Compound; Symmetry; Functional; Theoretical band gap E_g [eV]; measured
LaAlO3; #74; DFT-HSE06; 5.13; LaAlO3 (amorphous): band gap 5.6 eV